Computed values

[vdW-DF3-opt2] rhombohedral BiAlO3 [R3c]: net magnetic moment = 0.00 μB per atom
[r2SCAN+D4] Th2ScAgSe6 [P2_1/c]: net magnetic moment = 0.00 μB per atom